intermetallic Co3Pd5 (P4/mmm, no. 123) by DFT-r2SCAN → Re εr at 633 nm wavelength -13, imaginary dielectric function ε2(633 nm) 22